When the point defect I_Se (site 4 of 4) in HfZrSe₄ (space group P3̄m1) (1 out of 24) is calculated with PBE (remark: doubtful: it includes the strain energy of another functional's geometry), the substitution energy is 0.3 eV.
We ran MACE-MPA-0+D3(BJ) (machine-learned potential) on Sn₂GeSe₆ (space group C2/m) (remark: without LO-TO splitting) and found that its highest optical phonon frequency at Γ is 213 cm^-1.
We ran WC on NbVN₂ (space group P3m1) (remark: doubtful: it includes the strain energy of another functional's geometry) and found that its ΔEf is -1.1 eV per atom.
We ran PBE on ZrMoSe₂Te₂ (space group P3m1) and found that its density of states within about 0.4 eV of the Fermi energy is 0.446 states/eV per atom.